Simulation summary

At the HSE06+D3(BJ) level, Sn2ZrHf3S4Se8 (space group Cm) shows a calculated electronic band gap of 1.06 eV.

At the hybrid DFT (HSE06) level, a 2D sheet of SnZrTeS3 (remark: doubtful) shows an E_vac − E_F of 5.66 eV.

According to HSEsol, the Sr5Se4Te (001) surface (space group I4/m) (t_film = 12.6 Å) (remark: doubtful: it includes the strain energy of another functional's geometry) has a specific surface energy of 0.37 J/m².

According to PET-OMat-S (machine-learned potential), the Fe-Co compound Fe5Co3 (space group I4/mmm) has a mean atomic volume of 11.5 A^3/atom.

According to DFT (r2SCAN), Co_Cr in Sc2CrC2 (scandium chromium carbide) (space group C2/m) (1 out of 6) has an energy of substitution of -0.05 eV.

According to hybrid DFT (HSE06), the α-cuprous aluminum tetrabromide (101) surface (t_film = 10.0 Å) has a specific surface energy of 0.04 J/m².

According to hybrid DFT (HSE06), the (100) surface plane of ScFeC2 (scandium iron carbide) (space group P4/nmm) (t_film = 9.9 Å) has an E_vac − E_F of 3.47 eV.

According to HSEsol, the Tl2BeGeTe4 (001) surface (space group I-42m) (t_film = 6.5 Å) (remark: doubtful: it includes the strain energy of another functional's geometry) has a specific surface energy of 0.55 J/m².

At the SCAN+rVV10 level, Ti3Ta4NbC4 (titanium tantalum niobium carbide) (space group P3m1) shows a DOS near E_F (about ±0.4 eV) of 0.612 states/eV per atom.

According to DFT (PBEsol), the (10-10) surface plane of BaIrO3 (barium iridium trioxide) (space group P63mc) (t_film = 14.8 Å) has a DOS near E_F (about ±0.2 eV) of 0.491 states/eV per atom.

At the DFT (PBEsol) level, Sb_Te (site 3 of 3) in ZnCd4Se2Te3 (space group C2) (1 out of 9) shows a calculated largest gap near E_F of 0.262 eV and a calculated ε(lowest unoccupied) − ε(highest occupied) of 0.000 eV.

At the DFT (r2SCAN) level, the (100) surface plane of TiNbSb (titanium niobium antimonide) (space group I4mm) (t_film = 5.3 Å) shows an E_vac − E_F of 3.56 eV.